DFT results

Q: What does r²SCAN+D3(BJ)-ATM give for a (100)-oriented surface of TiV₂N [#129] (slab thickness = 7.5 Å)?
A: The γ_surf is 3.19 J m-2.

Task: estimate the LDA result for a (001)-oriented surface of NbNi₂ [#139] (slab thickness = 7.8 Å) (remark: doubtful: it includes the strain energy of another functional's geometry).
Answer: γ_surf 2.83 J m-2

Q: What does PBEsol give for a (110)-oriented surface of RhCu₄Zn₅ [#123] (slab thickness = 4.2 Å)?
A: The γ_surf is 1.43 J m-2.

Task: estimate the r2SCAN result for a (101)-oriented surface of BaMgAu [#129] (slab thickness = 11.9 Å).
Answer: γ_surf 0.67 J m-2

Q: What does r2SCAN give for a (11-20)-oriented surface of Au₅CuSn₆ [#162] (slab thickness = 7.4 Å)?
A: The γ_surf is 0.68 J m-2.

Task: estimate the r2SCAN result for a (11-20)-oriented surface of Sn₃Ge₄C [#156] (slab thickness = 8.1 Å).
Answer: γ_surf 0.65 J m-2

Task: estimate the EAM (force field) result for a (100)-oriented surface of CoAgAl₂ [#119] (slab thickness = 5.5 Å).
Answer: γ_surf 1.20 J m-2

Q: What does PET-OMat-S (machine-learned potential) give for a (0001)-oriented surface of Sc₄Ir₃ [#166] (slab thickness = 7.3 Å)?
A: The γ_surf is 0.98 J m-2.

Q: What does PBEsol give for a (11-20)-oriented surface of CdBiSb [#156] (slab thickness = 12.8 Å)?
A: The γ_surf is 0.47 J m-2.

Q: What does r2SCAN give for a (11-20)-oriented surface of Co₄NiCu₂ [#166] (slab thickness = 3.7 Å) (remark: doubtful: it includes the strain energy of another functional's geometry)?
A: The γ_surf is 2.34 J m-2.

Task: estimate the r²SCAN+SOC result for the (001) surface of TaAs2 [I4/mmm] (8.5 Å film) (remark: doubtful: it includes the strain energy of another functional's geometry).
Answer: γ_surf 0.43 J m-2

Q: What does PBEsol give for a (010)-oriented surface of Y₂PtSi [#38] (slab thickness = 7.9 Å)?
A: The γ_surf is 1.44 J m-2.